{"compound": "Ge3Zr", "space_group": "Cmcm", "method": "r2SCAN", "average Bader charge of Zr [e]": 1.47, "average Bader charge of Ge [e]": -0.49}
{"compound": "La2Ir4AlSn3", "space_group": "P-4m2", "method": "r2SCAN", "average Bader charge of La [e]": 1.64, "average Bader charge of Ir [e]": -1.61, "average Bader charge of Al [e]": 1.73, "average Bader charge of Sn [e]": 0.47}
{"compound": "Ca2CuNSe", "space_group": "P4/mmm", "method": "r2SCAN", "average Bader charge of Ca [e]": 1.46, "average Bader charge of Cu [e]": 0.26, "average Bader charge of N [e]": -1.72, "average Bader charge of Se [e]": -1.47}
{"compound": "TaZr8", "space_group": "I4/mmm", "method": "r2SCAN", "average Bader charge of Zr [e]": 0.23, "average Bader charge of Ta [e]": -1.84}
{"compound": "C8H16N4S2", "space_group": "C2/c", "method": "r2SCAN+rVV10", "average Bader charge of C [e]": 0.31, "average Bader charge of H [e]": 0.14, "average Bader charge of N [e]": -1.19, "average Bader charge of S [e]": 0.00}
{"compound": "GeLa2Zn2", "space_group": "C2/m", "method": "r2SCAN", "average Bader charge of La [e]": 1.21, "average Bader charge of Zn [e]": -0.57, "average Bader charge of Ge [e]": -1.29}
{"compound": "AlBaInPd2", "space_group": "P4/nmm", "method": "r2SCAN", "average Bader charge of Ba [e]": 1.26, "average Bader charge of Pd [e]": -1.41, "average Bader charge of In [e]": 0.20, "average Bader charge of Al [e]": 1.36}
{"compound": "In3MnTi4", "space_group": "P4/mmm", "method": "r2SCAN", "average Bader charge of Ti [e]": 0.95, "average Bader charge of Mn [e]": -1.30, "average Bader charge of In [e]": -0.83}
{"compound": "Ba3S5Si", "space_group": "Pnma", "method": "r2SCAN+rVV10", "average Bader charge of Ba [e]": 1.50, "average Bader charge of Si [e]": 2.73, "average Bader charge of S [e]": -1.44}
{"compound": "AgVO3", "space_group": "Cmcm", "method": "r2SCAN", "average Bader charge of Ag [e]": 0.80, "average Bader charge of V [e]": 2.28, "average Bader charge of O [e]": -1.03}
{"compound": "MnO3Sc", "space_group": "P2_1/c", "method": "r2SCAN+U", "average Bader charge of Mn [e]": 1.82, "average Bader charge of Sc [e]": 2.10, "average Bader charge of O [e]": -1.31}
{"compound": "Fe6Si5V", "space_group": "Immm", "method": "r2SCAN", "average Bader charge of V [e]": 1.09, "average Bader charge of Fe [e]": -0.47, "average Bader charge of Si [e]": 0.34}
{"compound": "Y2Hf2O5Se2", "space_group": "I4/mmm", "method": "r2SCAN", "average Bader charge of Y [e]": 2.10, "average Bader charge of Hf [e]": 2.67, "average Bader charge of O [e]": -1.39, "average Bader charge of Se [e]": -1.29}
{"compound": "Ga8GePt6", "space_group": "R-3", "method": "r2SCAN", "average Bader charge of Pt [e]": -1.08, "average Bader charge of Ga [e]": 0.74, "average Bader charge of Ge [e]": 0.56}
{"compound": "Sc3PtAu2In3", "space_group": "P-62m", "method": "r2SCAN", "average Bader charge of Sc [e]": 1.62, "average Bader charge of Pt [e]": -1.65, "average Bader charge of Au [e]": -1.76, "average Bader charge of In [e]": 0.11}
{"compound": "GePd2Sr", "space_group": "R-3m", "method": "r2SCAN", "average Bader charge of Sr [e]": 1.42, "average Bader charge of Pd [e]": -0.67, "average Bader charge of Ge [e]": -0.07}
{"compound": "Al3MoTi2", "space_group": "Cmmm", "method": "r2SCAN", "average Bader charge of Ti [e]": 0.96, "average Bader charge of Mo [e]": -1.34, "average Bader charge of Al [e]": -0.19}
{"compound": "CaPd5Sb3", "space_group": "Cmcm", "method": "r2SCAN", "average Bader charge of Ca [e]": 1.47, "average Bader charge of Pd [e]": -0.38, "average Bader charge of Sb [e]": 0.14}
{"compound": "Al3NiSn2Y3", "space_group": "P-62m", "method": "r2SCAN", "average Bader charge of Y [e]": 1.56, "average Bader charge of Ni [e]": -1.94, "average Bader charge of Al [e]": 0.38, "average Bader charge of Sn [e]": -1.93}
{"compound": "CrInO4", "space_group": "Cmcm", "method": "r2SCAN+U", "average Bader charge of In [e]": 2.05, "average Bader charge of Cr [e]": 2.13, "average Bader charge of O [e]": -1.04}
{"compound": "C12H15ClN2OS", "space_group": "P-1", "method": "r2SCAN+rVV10", "average Bader charge of C [e]": 0.24, "average Bader charge of H [e]": 0.07, "average Bader charge of O [e]": -1.12, "average Bader charge of N [e]": -1.32, "average Bader charge of S [e]": 0.04, "average Bader charge of Cl [e]": -0.28}
{"compound": "C2Ga2MnNb3", "space_group": "P3m1", "method": "r2SCAN", "average Bader charge of Nb [e]": 1.27, "average Bader charge of Mn [e]": 0.88, "average Bader charge of Ga [e]": -0.58, "average Bader charge of C [e]": -1.76}
{"compound": "As2SY3", "space_group": "P-3m1", "method": "r2SCAN", "average Bader charge of Y [e]": 1.80, "average Bader charge of As [e]": -1.90, "average Bader charge of S [e]": -1.60}
{"compound": "L21 MgNi2Sn", "method": "r2SCAN", "average Bader charge of Mg [e]": 1.60, "average Bader charge of Ni [e]": -0.73, "average Bader charge of Sn [e]": -0.14}
{"compound": "Ti6Mn5Co", "space_group": "Immm", "method": "r2SCAN", "average Bader charge of Ti [e]": 1.15, "average Bader charge of Mn [e]": -1.09, "average Bader charge of Co [e]": -1.46}
{"compound": "LuPtSi", "space_group": "Pnma", "method": "r2SCAN", "average Bader charge of Lu [e]": 1.73, "average Bader charge of Pt [e]": -1.87, "average Bader charge of Si [e]": 0.13}
{"compound": "BiCaI6Tl", "space_group": "P312", "method": "r2SCAN+rVV10", "average Bader charge of Tl [e]": 0.63, "average Bader charge of Ca [e]": 1.52, "average Bader charge of Bi [e]": 1.22, "average Bader charge of I [e]": -0.56}
{"compound": "Au9Ga3La", "space_group": "C2/m", "method": "r2SCAN", "average Bader charge of La [e]": 1.76, "average Bader charge of Au [e]": -0.40, "average Bader charge of Ga [e]": 0.63}
{"compound": "ordered Sn2Sb0.5As2.5", "space_group": "I4/mmm", "method": "r2SCAN", "average Bader charge of Sn [e]": 0.74, "average Bader charge of Sb [e]": 0.48, "average Bader charge of As [e]": -0.69}
{"compound": "CuTi2Zn3", "space_group": "Fmmm", "method": "r2SCAN", "average Bader charge of Ti [e]": 1.24, "average Bader charge of Cu [e]": -0.75, "average Bader charge of Zn [e]": -0.57}
{"compound": "La2NiHfS5", "space_group": "Cmc21", "method": "r2SCAN", "average Bader charge of La [e]": 1.86, "average Bader charge of Ni [e]": 0.25, "average Bader charge of Hf [e]": 2.06, "average Bader charge of S [e]": -1.21}
{"compound": "K4Cm2(CO3)3F4", "space_group": "C2", "method": "r2SCAN", "average Bader charge of K [e]": 0.89, "⟨q_Bader⟩(Cm) [e]": 2.25, "average Bader charge of C [e]": 2.34, "average Bader charge of O [e]": -1.31, "average Bader charge of F [e]": -0.82}